PBEsol ΔSCF on r2SCAN+rVV10 geometries run on bare (-111) surface of monoclinic ZrO2, surface Zr atom (bonded to 6 O, and to Cl of the adsorbate; 1.1 Å below the adsorbate-free surface's top heavy atom; one of 2 alike) beside intact adsorbed AlCl3, coverage 0.75 per nm² (remark: its lab check passed, but had no case like this; its calibration, in a metal, may not carry over; at best metastable, as a reacted form is lower; less sure for a transition metal in a compound) finished: Zr 3d5/2 core ionization energy (relative to the vacuum level of the surface with no adsorbate, calibrated using one experimental peak) = 186.55 eV